Formula	Symmetry	System	Theory	Result
K2HTiF7	No. 11	O_F (site 2 of 5), 1 out of 28	HSE06	lattice parameter a 6.168 Å; b 6.030 Å; lattice parameter c 9.261 Å; average distance from the impurity site to its closest neighbour 1.492 Å; relative change in mean atomic volume 0.377 %
NbNiAl2	P4/mmm	-	r2SCAN-L	calculated bandgap energy 0.00 eV
MgPt5Ga	P4/mmm	In substituting for Ga, 1 in 4	v2-sregTM	density of states within about 0.4 eV of the Fermi energy 0.731 states/eV per atom
Sc5Si2Bi	No. 69	neutral Sc_Bi, simulation box of 32 atoms	r2SCAN	mean outward relaxation of the nearest neighbours around the defect -0.016 Å; largest atomic shift in the host crystal 0.092 Å